DFT-HSE06 predicts that HfZrNiSi3 [Amm2] has a density of states within about 0.2 eV of the Fermi energy of 0.425 states/eV per atom, a G$_{H}$ of 59.36 GPa, a VRH Young's modulus of 154.2 GPa, an isotropic Poisson ratio (VRH) of 0.299, a polycrystalline longitudinal sound velocity of 5.422 km/s and a shear sound speed (polycrystalline) of 2.903 km/s.
DFT-r2SCAN predicts that La$_{2}$CuAgGe$_{2}$ [P$\bar{6}$m2] has a c-axis resistivity–mean free path product of 213.2 10⁻¹⁶ Ω m².
SevenNet-l3i5 (machine-learned potential) gives Rb$_{3}$BiF$_{6}$ [R3] a G$_{H}$ of 10.26 GPa, a VRH Young's modulus of 27.05 GPa, an elastic tensor component C$_{11}$ of 45.53 GPa, an elastic tensor component C$_{12}$ of 23.91 GPa, an elastic tensor component C$_{13}$ of 17.37 GPa and an elastic tensor component C$_{33}$ of 26.50 GPa.
SevenNet-l3i5 (machine-learned potential) gives Ba2TlVO6 [Fm-3m] a bulk modulus K of 116 GPa.
r2SCANh predicts that Li$_{2}$MgZnH$_{6}$ [R3] has a mean atomic volume of 8.8 Å³ per atom.
DFT-r2SCAN predicts that VW [Fd-3m] has a density of states within about 0.2 eV of the Fermi energy of 0.900 states/eV per atom, an average electron speed at the Fermi level of 5.123 10⁵ m/s, an intraband plasma frequency ω$_{p}$ (isotropic average) of 7.290 eV, a direction-averaged ρλ of 5.803 10⁻¹⁶ Ω m² and an energy relative to the Cmmm phase of -11.47 meV per atom.
BEEF-vdW gives NaLiSe$_{2}$ [P$\bar{6}$m2] a computed band gap E$_{g}$ of 0.00 eV.
GFN1-xTB (tight binding) gives Al$_{4}$P$_{2}$AsSb [I$\bar{4}$] an elastic tensor component C$_{44}$ of 43.44 GPa, a highest zone-center phonon frequency of the computed cell of 415.5 cm-1, an isotropic Poisson ratio (VRH) of 0.308, an empirically estimated Vickers hardness of 4.727 GPa, a polycrystalline longitudinal sound velocity of 5.728 km/s and a shear sound speed (polycrystalline) of 3.016 km/s.